DFT results

[RPBE ΔSCF on r2SCAN+rVV10 geometries] bare Co(0001) slab, F atom (bonded to Mo; F-Mo 1.86 Å) of intact adsorbed MoF6, θ = 1.19 nm⁻² (remark: its lab check passed, but had no case like this; at best metastable, as a reacted form is lower; a charge-transfer final state, so the main line may lie higher): core-level F 1s binding energy (from the Fermi level, calibrated to one measured line) = 683.34 eV
[PBE0-D3(BJ)/SMD//B3LYP-D4] aqueous-phase scission of the germanium–silicon bond in GeH3-SiH3 (a molecular model for SiGe) by the F⁻ ion, 3 additional explicit H₂O, etchant at 1 mol L⁻¹, alternative pathway (direct, no adduct) rather than the lowest found (remark: this method missed its lab check; ωB97M-V's barriers for Ge and SiGe are far above those from measured etch rates): Gibbs energy barrier at 25 °C (largest rise from the reactants or any minimum reached first) = 177.6 kJ/mol
[r2SCAN+rVV10] amorphous SiO2 dried to 1.4 free OH per nm², with strained Si atoms exposed, reaction HfCl4 → HfCl3* + Cl* at a full inhibitor layer of butanethiol (bound by BuSH → C4H9S* + H*; 0.7 per nm²), cell footprint 1.45 nm² (remark: not checked against measurements; one patch of a glass that a learned potential made; the slab has a lower form): reaction energy (from the separated reactants to the adsorbed products) = -1.21 eV
[PBE0-D3(BJ)//ωB97X-D3(BJ)] the gas-phase dissociation Mo(CO)3(PMe3) → Mo(CO)3 + PMe3 (remark: not checked against measurements): bond dissociation energy at 0 K = 1.86 eV
[ωB97M-V//ωB97X-D3(BJ)] gaseous CoH(CO)3, name: tricarbonylhydridocobalt (remark: not checked against measurements): vertical electron affinity = 0.95 eV
[rev-vdW-DF2] one scandium atom on an unsupported 1H-TaS2 monolayer with a pair of sulfur vacancies stacked directly above one another in the two faces, adatom binding site, substrate supercell of 46 atoms: work function (on the atom's side) = 5.16 eV
[B2GP-PLYP-D3(BJ)//ωB97X-D3(BJ)] ion-pair dissociation of gaseous Li(OH) into Li⁺ and OH⁻ by electron impact (remark: not checked against measurements): thermochemical threshold energy at 0 K = 8.05 eV
[r2SCAN + dilute-defect thermodynamics] titanium disilicide (TiSi2) [No. 63], point defect Si_Ti (remark: not checked against measurements): effective formation energy at low temperature (stoichiometric crystal) = 2.72 eV
[DFT (r2SCAN)] polar orthorhombic (Pca21) HfO2 with Cr on 6.25% of the cation sites and compensating vacancies on 1.56% of the O sites, stress-free, one Hf30Cr2O63 SQS, monodomain, 1 = long axis, 3 = polarization direction with fluorite as the nonpolar reference (remark: not checked against measurements): piezoelectric constant e33 = -1.37 C/m², piezoelectric constant e31 = -1.58 C/m², piezoelectric constant e32 = -1.25 C/m², piezoelectric constant e15 = -0.30 C/m², piezoelectric constant e24 = 0.52 C/m²
[B3LYP-D4/C-PCM] seventh intermediate in the aqueous cleavage of the Si-N bond of Si(NH2)2(OH)-NHSiH3 (a cluster model of silicon nitride) by water (helped by H2PO4⁻), 3 further explicit waters, etchant at 1 mol/L, associative path; at this point: adduct: Si-N distance (bond to the leaving group) = 1.979 Å
[a collision-limit estimate on ωB97M-V//PBE0-D3(BJ) with Lindemann falloff] the gas-phase reaction Al(iPr-amd)I2 → AlI2 + iPr-amd, iPr-amd: N,N'-diisopropylacetamidinate (remark: not checked against measurements): log10 of an upper bound on the rate constant in s⁻¹ (300 °C, in 100 Pa of N2) = -26.4
[BEEF-vdW on rescaled rev-vdW-DF2 geometries] ruthenium substituted for one titanium atom lying 4.2 Å beneath the aluminum-terminated (110) surface of gamma TiAl, indices in the basis of the four-atom cell's lattice vectors (remark: the same calculation in rev-vdW-DF2 missed its lab check on pure metals): substitution energy (Ru taken from solid Ru, Ti returned to solid Ti) = -0.04 eV